DFT results

Q: What does SevenNet-0 (machine-learned potential) give for a Sc-on-Zr substitution (Sc$_\text{Zr}$) in ZrTi$_3$Si$_4$ (Pm) (biaxially strained by -2.4% in the ordered crystal's own (100) plane, 1 out of 4)?
A: The ΔE$_{sub}$ is 0.14 eV.

Task: estimate the DFT (LDA) result for the (11-20) surface of Cd$_2$SSe (R3m) (slab thickness = 4.3 Å).
Answer: ionization potential 6.10 eV

Q: What does DFT-r2SCAN give for an O-on-N substitution (O$_\text{N}$) (3-fold site) in V$_2$SiN$_2$S$_2$ (P-6m2) (biaxially strained by -2.4% in the ordered crystal's own (0001) plane, 1 out of 8) (remark: doubtful)?
A: The net spin magnetic moment per cell is 0.000 Bohr magnetons and the maximum local spin moment is 0.003 Bohr magnetons.

Q: What does PW91 give for a F-on-O substitution (F$_\text{O}$) in CaRh$_2$O$_4$ (Fd-3m) (12.5% F substitution)?
A: The net spin magnetic moment per cell is 1 Bohr magnetons and the maximum local spin moment is 0.670 Bohr magnetons.

In the lab, bulk Ta2O5 (phase not stated) shows a band gap of 4.2 eV (300 K).
Task: estimate the HSE06@PBE result for the (010) surface of Ta$_2$O$_5$ (Cmmm) (slab thickness = 19.5 Å).
Answer: calculated band-gap energy 2.83 eV

Q: What does DFT-PBEsol give for a neutral Si-on-Ta antisite defect (Si$_\text{Ta}$) in TiTaSi$_4$ (F222) (supercell size: 48 atoms, reference: pure elements)?
A: The defect formation enthalpy ΔH$_f$ is 4.42 eV.

Task: estimate the PBE+D3(BJ)+SOC result for Be$_4$TeSe$_3$ (P-43m).
Answer: formation energy referenced to the F-43m phases of BeTe and BeSe 27.92 meV atom⁻¹

Task: estimate the DFT-PBEsol result for the (010) surface of Cd3Zn2S5 (Cm) (5.9 Å film).
Answer: surface energy per unit area 0.48 J m-2

Task: estimate the DFT-r2SCAN result for the (010) surface of GeSiO4 (Cmmm) (12.4 Å film) (remark: doubtful: it includes the strain energy of another functional's geometry).
Answer: surface energy per unit area 1.28 J m-2

Task: estimate the rigid-ion Morse (force field) result for the (10-11) surface of ilmenite-type NiTiO$_3$ (slab thickness = 8.4 Å).
Answer: surface energy per unit area 1.77 J m-2

Task: estimate the DFT-PBE result for the (100) surface of CuBiOTe (P4/nmm) (slab thickness = 4.1 Å).
Answer: surface energy per unit area 0.24 J m-2

Q: What does DFT-PBE give for the (001) surface of pyrite-type NiS$_2$ (slab thickness = 8.3 Å) (remark: doubtful: it includes the strain energy of another functional's geometry)?
A: The surface energy per unit area is 0.22 J m-2.

Q: What does DFT (LDA) give for a (010) film of Hg2ZnTe3 (about 13 Å thick ({110} on the underlying cubic axes), with S for the outermost Te)?
A: The ionization potential is 5.24 eV.

Q: What does MACE-MPA-0 (machine-learned potential) give for TiNiSi$_4$ (P4/mmm)?
A: The formation energy from the elements is -0.31 eV per atom.

Task: estimate the DFT (LDA) result for Cd$_4$Se$_2$STe (Pm) (remark: doubtful: the gap is so narrow that the bands may be inverted).
Answer: CBM effective mass 0.04 mₑ

Task: estimate the PBE+D3(BJ) result for a neutral Sb monovacancy (V$_\text{Sb}$) (site 2 of 2) in Bi$_2$Sb$_2$S$_3$Te$_3$ (Cm) (supercell size: 30 atoms, reference: pure elements).
Answer: defect formation enthalpy ΔH$_f$ 2.30 eV

In the lab, Lu2O3 (Ia-3) shows an electron affinity of 2 eV.
Q: What does PBE+D3(BJ) give for the (0001) surface of hexagonal Lu$_2$O$_3$ (slab thickness = 5.8 Å)?
A: The electron affinity is 3.04 eV.

Q: What does DFT-r2SCAN give for a neutral Zr monovacancy (V$_\text{Zr}$) (site 2 of 2) in Zr$_3$Ag (Pm-3m) (32-atom host supercell)?
A: The DOS within ~0.4 eV of E$_F$ is 1.256 states/eV per atom.

Q: What does PET-OMAD-S+D3(BJ) (machine-learned potential) give for the (010) surface of InGaAlAs$_3$ (Imm2) (slab thickness = 10.3 Å)?
A: The surface energy per unit area is 0.91 J m-2.

Task: estimate the DFT-PBEsol result for Na$_8$Se$_3$S (Pm-3m).
Answer: speed of sound (shear waves, polycrystal) 2.532 km/s and θ$_D$ from the mean sound velocity 286.3 K

Q: What does SevenNet-0 (machine-learned potential) give for a neutral In-on-As antisite in In3AsSb2 (P3m1) (24-atom cell, from the pure elements)?
A: The defect formation enthalpy ΔH$_f$ is 0.98 eV.

Q: What does DFT-PBEsol give for the (0001) surface of Bi$_2$O$_3$ (R-3c) (slab thickness = 4.6 Å)?
A: The ionization potential is 4.64 eV.

Q: What does DFT-PBEsol give for the (001) surface of rock-salt AlAs (slab thickness = 13.1 Å)?
A: The surface energy per unit area is 0.54 J m-2.

Q: What does DFT-PBE give for the (010) surface of Nb$_2$CN (Pmmn) (slab thickness = 6.6 Å) (remark: doubtful)?
A: The DOS within ~0.2 eV of E$_F$ is 0.472 states/eV per atom.

Q: What does RPBE give for Ta substituting for Ti (8-fold site) in Ti5Ge3 (P63/mcm) (1 in 20) (remark: doubtful: it includes the strain energy of another functional's geometry)?
A: The ΔE$_{sub}$ is 0.54 eV.

Q: What does DFT-PBE give for CrTiS$_4$ (Cmmm)?
A: The DOS within ~0.4 eV of E$_F$ is 0.439 states/eV per atom, the spin polarization around the Fermi energy is 66.64 % and the maximum local spin moment is 2.118 Bohr magnetons.

Q: What does WC give for a neutral Si monovacancy (V$_\text{Si}$) (site 3 of 4) in SnSi$_4$C$_3$Ge$_2$ (Cm) (supercell size: 30 atoms, reference: pure elements) (remark: doubtful: it includes the strain energy of another functional's geometry)?
A: The defect formation enthalpy ΔH$_f$ is 4.88 eV.

Task: estimate the DFT-r2SCAN result for a (100) film of ZrTiSi2 (about 7 Å thick (on the ordered crystal's own axes)).
Answer: vacuum work function 3.73 eV

Q: What does PBE+D3(BJ) give for a neutral Se monovacancy (V$_\text{Se}$) (site 1 of 3) in In$_3$GaTeSe$_3$ (P3m1) (32-atom host supercell)?
A: The mean outward relaxation of the nearest neighbours around the defect is -0.271 angstrom and the greatest distance moved by any host atom is 0.274 angstrom.

Task: estimate the DFT-r2SCAN result for the (100) surface of epsilon-Cu3Sn (Pmmn) (4.3 Å film).
Answer: DOS within ~0.2 eV of E$_F$ 0.488 states/eV per atom

Task: estimate the DFT-PBEsol result for a neutral Cd monovacancy (V$_\text{Cd}$) in MgCdF$_4$ (Cmmm) (biaxially strained by +1.5% in the (010) plane (tetragonal {110}), cell of 24 atoms).
Answer: mean outward relaxation of the nearest neighbours around the defect 0.122 angstrom and greatest distance moved by any host atom 0.239 angstrom

Q: What does r2SCAN+D3(BJ) give for a neutral native Br interstitial (Br$_\text{i}$) in RuIrBr$_6$ (P-31m) (24-atom host supercell)?
A: The DOS within ~0.4 eV of E$_F$ is 0.229 states/eV per atom.